Simulation summary

r²SCAN predicts that monoclinic Sr-Ga compound Sr5Ga2 [C2/c, #15] has a single-crystal elastic constant C11 of 33.8 GPa, a single-crystal elastic constant C12 of 12.4 GPa, a single-crystal elastic constant C13 of 11.4 GPa, a single-crystal elastic constant C22 of 30.0 GPa, a single-crystal elastic constant C23 of 18.0 GPa and a single-crystal elastic constant C33 of 28.6 GPa.
r²SCAN gives Ba8In2P [C2/m] a single-crystal elastic constant C44 of 3.8 GPa, a single-crystal elastic constant C55 of 4.2 GPa, a single-crystal elastic constant C66 of 9.7 GPa, a single-crystal elastic constant C15 of -1.7 GPa, a single-crystal elastic constant C25 of 2.4 GPa and a single-crystal elastic constant C35 of -0.2 GPa.
r2SCAN+rVV10 predicts that tetragonal BaMgSbF [P4/nmm, #129] has a single-crystal elastic constant C11 of 94.9 GPa, a single-crystal elastic constant C12 of 18.2 GPa, a single-crystal elastic constant C13 of 32.5 GPa, a single-crystal elastic constant C33 of 51.4 GPa, a single-crystal elastic constant C44 of 32.8 GPa and a single-crystal elastic constant C66 of 25.2 GPa.
r2SCAN+rVV10 gives tetragonal cadmium tin antimonide CdSnSb2 [I-42d, #122] a single-crystal elastic constant C11 of 62.3 GPa, a single-crystal elastic constant C12 of 36.2 GPa, a single-crystal elastic constant C13 of 36.4 GPa, a single-crystal elastic constant C33 of 61.5 GPa, a single-crystal elastic constant C44 of 27.2 GPa and a single-crystal elastic constant C66 of 26.7 GPa.
r²SCAN gives orthorhombic Ba-Pd-Al compound BaPdAl2 [Cmcm, #63] a single-crystal elastic constant C44 of 21.2 GPa, a single-crystal elastic constant C55 of 50.2 GPa and a single-crystal elastic constant C66 of 17.7 GPa.
r²SCAN predicts that Y4Ga2O9 [P21/c] has a single-crystal elastic constant C11 of 213 GPa, a single-crystal elastic constant C12 of 69.1 GPa, a single-crystal elastic constant C13 of 81.1 GPa, a single-crystal elastic constant C22 of 216 GPa, a single-crystal elastic constant C23 of 86.9 GPa and a single-crystal elastic constant C33 of 210 GPa.
r²SCAN gives RuPtP [Pnma] a single-crystal elastic constant C44 of 65.6 GPa, a single-crystal elastic constant C55 of 44.4 GPa and a single-crystal elastic constant C66 of 173 GPa.
r²SCAN predicts that monoclinic lithium samarium oxide LiSmO2 [P2_1/c, #14] has a single-crystal elastic constant C46 of 1.4 GPa.
r²SCAN predicts that monoclinic Sc6C2Se3S [C2/m, #12] has a single-crystal elastic constant C44 of 80.6 GPa, a single-crystal elastic constant C55 of 82.0 GPa, a single-crystal elastic constant C66 of 83.0 GPa, a single-crystal elastic constant C15 of -12.7 GPa, a single-crystal elastic constant C25 of 13.7 GPa and a single-crystal elastic constant C35 of 0.7 GPa.
r²SCAN gives MgZnS2 [P3m1] a single-crystal elastic constant C11 of 104 GPa, a single-crystal elastic constant C12 of 52.4 GPa, a single-crystal elastic constant C13 of 43.8 GPa, a single-crystal elastic constant C33 of 119 GPa, a single-crystal elastic constant C44 of 21.4 GPa and a single-crystal elastic constant C14 of -0.7 GPa.
r²SCAN predicts that orthorhombic scandium rhodium sulfide Sc7Rh2S2 [Imm2, #44] has a single-crystal elastic constant C44 of 38.2 GPa, a single-crystal elastic constant C55 of 55.9 GPa and a single-crystal elastic constant C66 of 55.9 GPa.
r²SCAN predicts that monoclinic Ca-Ga-Al compound Ca3GaAl3 [C2/m, #12] has a single-crystal elastic constant C44 of 41.2 GPa, a single-crystal elastic constant C55 of 30.2 GPa, a single-crystal elastic constant C66 of 28.2 GPa, a single-crystal elastic constant C15 of 0.1 GPa, a single-crystal elastic constant C25 of 2.8 GPa and a single-crystal elastic constant C35 of 0.3 GPa.
r²SCAN gives Sr2MgIn3 [Cm] a single-crystal elastic constant C44 of 30.3 GPa, a single-crystal elastic constant C55 of 23.9 GPa, a single-crystal elastic constant C66 of 27.3 GPa, a single-crystal elastic constant C15 of -0.3 GPa, a single-crystal elastic constant C25 of 5.9 GPa and a single-crystal elastic constant C35 of 0.0 GPa.
r2SCAN+rVV10 predicts that monoclinic barium strontium telluride Ba5SrTe6 [C2/m, #12] has a single-crystal elastic constant C11 of 57.2 GPa, a single-crystal elastic constant C12 of 17.0 GPa, a single-crystal elastic constant C13 of 24.7 GPa, a single-crystal elastic constant C22 of 57.2 GPa, a single-crystal elastic constant C23 of 24.7 GPa and a single-crystal elastic constant C33 of 49.4 GPa.
r2SCAN+rVV10 predicts that monoclinic LaSb3Se6 [P2_1/m, #11] has a single-crystal elastic constant C11 of 51.1 GPa, a single-crystal elastic constant C12 of 24.3 GPa, a single-crystal elastic constant C13 of 20.5 GPa, a single-crystal elastic constant C22 of 80.8 GPa, a single-crystal elastic constant C23 of 16.9 GPa and a single-crystal elastic constant C33 of 36.1 GPa.
r2SCAN+rVV10 predicts that TlAgTeO3 [Iba2] has a single-crystal elastic constant C11 of 51.5 GPa, a single-crystal elastic constant C12 of 23.1 GPa, a single-crystal elastic constant C13 of 22.7 GPa, a single-crystal elastic constant C22 of 62.5 GPa, a single-crystal elastic constant C23 of 21.3 GPa and a single-crystal elastic constant C33 of 44.8 GPa.
r²SCAN predicts that monoclinic Zn-Ga-Al compound Zn6Ga5Al [C2/m, #12] has a single-crystal elastic constant C46 of -11.3 GPa.
r²SCAN predicts that tetragonal Ba3In2O5Se [P4/mmm, #123] has a single-crystal elastic constant C11 of 156 GPa, a single-crystal elastic constant C12 of 91.1 GPa, a single-crystal elastic constant C13 of 46.8 GPa, a single-crystal elastic constant C33 of 93.3 GPa, a single-crystal elastic constant C44 of 31.0 GPa and a single-crystal elastic constant C66 of 63.8 GPa.
r²SCAN gives orthorhombic Sc-Mg-Cu compound ScMg2Cu [Cmcm, #63] a single-crystal elastic constant C11 of 72.0 GPa, a single-crystal elastic constant C12 of 51.7 GPa, a single-crystal elastic constant C13 of 56.5 GPa, a single-crystal elastic constant C22 of 85.3 GPa, a single-crystal elastic constant C23 of 39.2 GPa and a single-crystal elastic constant C33 of 88.2 GPa.
r²SCAN predicts that tetragonal Ti-V-Ir compound TiV5Ir2 [P-4m2, #115] has a single-crystal elastic constant C11 of 459 GPa, a single-crystal elastic constant C12 of 140 GPa, a single-crystal elastic constant C13 of 137 GPa, a single-crystal elastic constant C33 of 436 GPa, a single-crystal elastic constant C44 of 100 GPa and a single-crystal elastic constant C66 of 105 GPa.
r²SCAN predicts that CuAu4Al3 [I4/mmm] has a single-crystal elastic constant C11 of 195 GPa, a single-crystal elastic constant C12 of 96.1 GPa, a single-crystal elastic constant C13 of 142 GPa, a single-crystal elastic constant C33 of 165 GPa, a single-crystal elastic constant C44 of 57.9 GPa and a single-crystal elastic constant C66 of 4.9 GPa.
r2SCAN+rVV10 predicts that monoclinic BaLaAs2S6 [P2_1/c, #14] has a single-crystal elastic constant C46 of 0.7 GPa.
r2SCAN+rVV10 gives monoclinic barium tin phosphide Ba3SnP3 [P2_1/c, #14] a single-crystal elastic constant C44 of 20.3 GPa, a single-crystal elastic constant C55 of 26.9 GPa, a single-crystal elastic constant C66 of 23.3 GPa, a single-crystal elastic constant C15 of -0.9 GPa, a single-crystal elastic constant C25 of 0.5 GPa and a single-crystal elastic constant C35 of 4.3 GPa.
r²SCAN gives orthorhombic Sr-Ca-Au-Al compound SrCaAuAl [Amm2, #38] a single-crystal elastic constant C11 of 54.0 GPa, a single-crystal elastic constant C12 of 28.5 GPa, a single-crystal elastic constant C13 of 24.7 GPa, a single-crystal elastic constant C22 of 37.5 GPa, a single-crystal elastic constant C23 of 33.1 GPa and a single-crystal elastic constant C33 of 43.7 GPa.